First-principles data

According to GFN1-xTB (tight binding), a two-dimensional crystal of MoSSe has a lowest optical phonon frequency at Γ (imaginary shown as negative) of 122.1 cm^-1.
At the EAM (force field) level, Fe5Co2 [Fmmm] (+2.4% biaxial strain in the (001) plane) shows an average volume per atom of 11.9 Å³ per atom.